Calculated properties

With HSEsol, we obtain for Ti₂HfVO₈ (space group Pm, monoclinic) (remark: doubtful: it includes the strain energy of another functional's geometry) an E_mix (ref. TiVO₄ and TiHfO₄, both Pmn21) of 4.529 meV per atom.